crystal & space group & system & method & remark & result \\
\hline
GaN & - & Li–S complex (Li_Ga–S_N), charge +1, spin 1, about Cs symmetry, nucleus: Ga with 3 N at 1.91 to 1.93 Å and 1 S at 2.29 Å, 4.87 Å from the atom with the most spin & PBEsol on HSE06 geometries & - & ⁶⁹Ga quadrupole coupling constant 33.0 MHz; N↑ − N↓ in the atom's Voronoi cell 0.005 electrons \\
beta-Ga2O3 & C2/m & Ag substitutional on Ga, charge +1, spin 1/2, on the Ga site with 6 O at a mean 2.00 Å, about C1 symmetry, nucleus: Ga with 6 O at 1.91 to 2.13 Å, 1.95 Å from the atom with the most spin & HSE06 & - & ⁶⁹Ga quadrupole coupling constant 8.35 MHz; EFG asymmetry parameter η 0.09; N↑ − N↓ in the atom's Voronoi cell -0.002 electrons; s-projected spin magnetization within the atom's PAW sphere -0.002 electrons; p contribution to the site's PAW-sphere spin magnetisation -0.002 electrons; integrated d spin density inside the atomic PAW sphere 0.001 electrons \\
monoclinic ZrO2 & P21/c & Ga on Zr's site next to Hf on Zr's site, charge 0, spin 1/2, about C1 symmetry, nucleus: Ga with 6 O at 1.91 to 2.17 Å, part of the defect, 2.17 Å from the atom with the most spin & r2SCAN on HSE06 geometries & a lower, rearranged state exists & ⁶⁹Ga quadrupole coupling constant 22.6 MHz; N↑ − N↓ in the atom's Voronoi cell -0.007 electrons \\
HfZrO4 & Pc & Ga–W complex (Ga_Hf–W_Hf), polar orthorhombic phase, Hf and Zr in alternate (001) planes, charge -1, spin 1, about C1 symmetry, nucleus: Ga with 5 O at 1.94 to 2.09 Å, part of the defect, 3.65 Å from the atom with the most spin & HSE06 & - & ⁶⁹Ga quadrupole coupling constant 9.07 MHz; EFG asymmetry parameter η 0.51; N↑ − N↓ in the atom's Voronoi cell 0.006 electrons; s-projected spin magnetization within the atom's PAW sphere 0.003 electrons; p contribution to the site's PAW-sphere spin magnetisation 0.002 electrons \\